Compound & Symmetry & System & Theory & Remark & Result & measured \\
\hline
cubic Mn$_3$Co & Pm-3m & - & DFT-PBE & doubtful & DOS within ~0.4 eV of E$_F$ 1.455 states/eV per atom; highest zone-center phonon frequency of the computed cell 214.8 1/cm; mixing enthalpy (reference states: Mn and Co, both in space group Fm-3m) -8.392 meV atom⁻¹ & - \\
4H-stannic sulfide & - & two-dimensional (2D) nanosheet, 2 ML & r2SCAN+rVV10 & - & CBM depth below vacuum 5.3 eV & SnS2 (P-3m1): electron affinity = 4.2 eV \\
cubic La$_3$Al & Pm-3m & hafnium incorporated on the lanthanum sublattice, substituted fraction x = 1/24 & DFT-PBE & - & DOS within ~0.4 eV of E$_F$ 1.023 states/eV per atom & - \\
monoclinic LaTi$_3$Si$_4$ & Pm & antimony incorporated on the silicon sublattice (site 3 of 4), dopant: Sb, 12.5% & DFT (r2SCAN) & - & DOS within ~0.4 eV of E$_F$ 0.565 states/eV per atom & - \\